Simulation summary

- monoclinic K3TmF6 (space group P21/c): DFT-r2SCAN effective mass of holes along c* 15 m0, effective mass of holes in the b direction 29 m0
- triclinic SeICl (space group P1): r2SCAN+rVV10 effective mass of holes at 13° to the ac-plane normal 0.53 m0, hole effective mass at 7° from [10−1] 1.0 m0, hole effective mass at 12° from [101] 5.2 m0